## the reaction CC(O)O* → CCO* + O* on Cu(111)
r²SCAN+rVV10//rev-vdW-DF2 results
remark: the same calculation in rev-vdW-DF2 missed its lab check
activation barrier relative to the adsorbed reactant: 0.23 eV

## reaction Ru(C6H6)(chd)* → Ru(chd)* + C6H6* on Ru(0001) precovered with 5.0 O per nm², 1.59 nm² cell, chd: 1,3-cyclohexadiene
optB88-vdW//rev-vdW-DF2 results
remark: the same calculation in rev-vdW-DF2 missed its lab check on clean surfaces' barriers; DFT didn't follow the whole path; the saddle is mainly another motion than the bond's breaking
activation barrier relative to the adsorbed reactant: 1.21 eV